Simulation summary

harmonic transition-state theory on optB88-vdW//rev-vdW-DF2 run on Rh(CH2CHCH2)(CO)2(ads) → Rh(CH2CHCH2)(CO)(ads) + CO(ads) on RhAl(110) (Al/Rh termination, Al precoverage 15.8 nm⁻²), 1.01 nm² cell (remark: the same calculation in rev-vdW-DF2 missed its lab check on clean surfaces' barriers; the surface itself rearranges; may be too fast, as any rise to the separated fragments isn't counted) finished: log10 k_fwd (s⁻¹) at 200 °C = 6.8, log10 k_fwd (s⁻¹) at 300 °C = 7.8, log10 k_fwd (s⁻¹) at 400 °C = 8.5, log10 γ at 300 °C, γ = reaction probability per gas-surface collision = 0.0
harmonic transition-state theory on rev-vdW-DF2 run on the reaction Ta(CH3)3Cl2* → Ta(CH3)2Cl2* + CH3* on Al-terminated Al3Ta(110) precovered with 17.2 Al per nm², 1.4 nm² cell (remark: this method missed its lab check on clean surfaces' barriers; may be too fast, as any rise to the separated fragments isn't counted; DFT didn't follow the whole path) finished: log10 k_fwd (s⁻¹) at 200 °C = 5.3, log10 k_fwd (s⁻¹) at 300 °C = 6.4, log10 k_fwd (s⁻¹) at 400 °C = 7.3, log10 γ at 300 °C, γ = reaction probability per gas-surface collision = -6.8